GGA-PBEsol predicts that Ag2PbSiSe2Te2 in C2 has a hole eff. mass (directional harmonic avg.) of 0.564 mₑ. PET-OMAD-S (machine-learned potential) gives Ba2Cu2PAs in P-6m2 (-1.5% biaxial strain in the (10-10) plane) a mean atomic volume of 23 Å3/atom. GGA-PBEsol gives NaAlAg2Cl6 in R3 (at 6 GPa) a Debye temperature ΘD from the average sound velocity of 238.8 K. DFT-LDA predicts that La2PbI2 in R-3m (+1% biaxial strain in the (001) plane) has a calculated direct gap Eg,dir of 0.493 eV. revTPSS predicts that IrCu in Pm-3m has a calculated band gap Eg of 0.0 eV. PET-OMat-S (machine-learned potential) predicts that Mn5Co in Cmmm has a mean atomic volume of 11 Å3/atom. r²SCAN+rVV10 gives MnRh3O8 in R-3m (remark: doubtful) a density of electronic states g(E) within roughly 0.4 eV on either side of the Fermi level of 0.559 states/eV per atom and a largest local magnetic moment (spin contribution) of 2.968 Bohr magnetons. GW (G0W0@r²SCAN) gives In4Ge4Te3S in Pm a calculated direct gap Eg,dir of 0.595 eV.